Q: What does HSE06 give for a nearest-neighbor P_Si–V_N pair in beta-silicon nitride in P63/m, No. 176 (on the N site with 3 Si neighbours at a mean 1.74 Å, net spin 0 μB at charge 0 and 1 μB at charge -1) (remark: one charge is never the lowest (negative U); such energies were too low in their lab check)?
A: The vertical emission energy if radiative (electron capture at charge 0) is 0.49 eV, the vertical photoionization energy (electron release from charge -1) is 2.60 eV, the vertical emission energy if radiative (hole capture at charge -1) is 3.17 eV and the vertical photoionization energy (hole release from charge 0) is 5.28 eV.

Q: What does r²SCAN give for an O atom (neighbours In at 2.06 Å (which has 5 O), Zn at 2.10 Å (4 O), Zn at 2.15 Å (5 O), In at 2.29 Å (5 O); 2.8 Å from the defect) at an O vacancy (charge +2; the missing O was bonded to 2 In and 1 Zn; nearest metals Zn at 2.3 Å, In at 2.5 Å, In at 2.9 Å, Zn at 3.2 Å and In at 3.2 Å) in amorphous indium zinc oxide with an atomic In:Zn ratio of 5:1 (remark: such values missed their lab check; a learned potential made the glass)?
A: The quadrupole coupling C_Q of ¹⁷O is 3.37 MHz and the field-gradient asymmetry η is 0.37.

Task: estimate the PBE0-D3(BJ)//ωB97X-D3(BJ) result for the gas-phase protolysis MoCl2I2 + HI → MoClI3 + HCl (remark: the same calculation in ωB97M-V missed its lab check on activation energies; part of the path wasn't followed, so the barrier may be higher).
Answer: activation enthalpy at 298 K (from separated reactants, triplet path) 26.5 kJ/mol

Q: What does r2SCAN+rVV10 give for the band of the C-C stretch of CH bonded to two C and Ru (mixed with the bend of CH bonded to two C and Ru; the higher in wavenumber of 2 such; 2 modes per cell) at the reacting site after the step RuCp2 → Ru(C5H5)* + C5H5* on clean Ta(110) surface (1.2 nm² cell) (remark: not checked against measurements; the product may have lower forms)?
A: The infrared intensity (per cell, field normal to the surface) is 0.8 km/mol.

Task: estimate the HSE06 result for a threefold-coordinated In atom (two P neighbors, one O neighbor, one dangling bond) near the Al2O3/In-terminated InP(001) interface (0.4 Å into the InP from interface 2, the lower cation-terminated (001) face of InP against Al2O3, total charge 0, reaction: In-H → H in one of that atom's back bonds) (remark: one path at one site in one model; the bonds that change differ from those named; the products have a lower arrangement; not checked against measurements).
Answer: reverse barrier 0.88 eV and reaction energy (final less initial state) 0.33 eV

Q: What does GGA-PBEsol give for the band of the Ge-Cl stretch of Cl bonded to Ge (9 modes per cell) on Cl-terminated Ge(111) (one Cl per surface Ge atom) (1.2 nm² cell)?
A: The mean length of the stretching bonds is 2.156 Å.

Task: estimate the rev-vdW-DF2//r2SCAN+rVV10 result for Sn(NMe2)4 adsorbed on aminated monoclinic HfO2(001), with 3.8 bridging NH2 and 3.8 bridging OH per nm² (coverage 0.95 per nm², intact) (remark: not checked against measurements; the surface is metastable, as it has a lower form; at best metastable, as a reacted form is lower in r2SCAN+rVV10).
Answer: adsorption energy (negative if bound) -0.79 eV

Q: What does LAK on r2SCAN geometries give for an O atom (bonded to 2 In and 1 Ga; 3.94 Å from the defect) at an O vacancy holding one H (charge -1; as H on metal; the missing O was bonded to 3 In and 1 Zn; nearest metals In at 1.7 Å, Zn at 1.7 Å, In at 2.1 Å, In at 2.5 Å and Ga at 3.6 Å) in amorphous InGaZnO4 (a-InGaZnO4) (remark: such values missed their lab check; a learned potential made the glass; it may ionize in a larger cell; metals trap two of the electrons, and in HSE06 such forms are almost never as stable as charge +1)?
A: The quadrupole coupling C_Q of ¹⁷O is 4.93 MHz.

Task: estimate the PBEsol + harmonic transition-state theory on rescaled r2SCAN geometries and vibrations result for P diffusing interstitially in Ru2Al3 in I4/mmm, No. 139 (in the fastest direction, within the (001) plane) (remark: not checked against measurements; most of the impurity would be trapped at vacancies, so a measured diffusivity would be lower).
Answer: log10 of the diffusivity in m²/s (100 °C) -23.2, log10 of the diffusivity in m²/s (400 °C) -15.7, log10 of the diffusivity in m²/s (800 °C) -12.2, activation energy of diffusion (Arrhenius slope at 400 °C) 1.25 eV and log10 of the diffusion prefactor D0 in m²/s (400 °C) -6.3

Q: What does r²SCAN give for a nearest-neighbor C_As–Te_As pair in CuAu-I ordered InGaAs2 in P-4m2, No. 115 (In and Ga in alternate (001) planes (the real alloy is mostly random), charge 0) (remark: such values missed their lab check, which had only other elements; one k-point can split like atoms by about 0.3 eV)?
A: The initial-state Ga 2p binding-energy shift from the perfect crystal (one atom 1.3 Å from the defect's centre) is -0.01 eV, the initial-state In 3d binding-energy shift from the perfect crystal (mean over 2 atoms 3.0 Å from the defect's centre) is -0.04 eV, the initial-state In 3d binding-energy shift from the perfect crystal (mean over 2 atoms 3.6 Å from the defect's centre) is 0.18 eV, the initial-state Ga 2p binding-energy shift from the perfect crystal (one atom 3.9 Å from the defect's centre) is -0.27 eV, the initial-state Ga 2p binding-energy shift from the perfect crystal (one atom 4.6 Å from the defect's centre) is 0.29 eV and the initial-state In 3d binding-energy shift from the perfect crystal (mean over 2 atoms 5.2 Å from the defect's centre) is 0.12 eV.

Q: What does r²SCAN give for wurtzite Al0.67Sc0.33N doped with 16.7% Y on the cation sites ((0001) film at +2% biaxial strain, one quasi-random Al24Sc16Y8N48 cell, lowest unconstrained path found for polarization reversal in 48 formula units) (remark: not checked against measurements)?
A: The switching barrier is 30.6 meV per formula unit.

Q: What does HSE06-D3(BJ)//r2SCAN+rVV10 give for the reaction Zr(NMe3)* + 4 F* → Zr vacancy + ZrF4(NMe3)(g) at a top Zr atom (originally bonded to 6 F) on β-ZrF4(100) slab (1.54 nm² cell) (remark: not checked against measurements)?
A: The desorption energy of the etch product is 3.62 eV.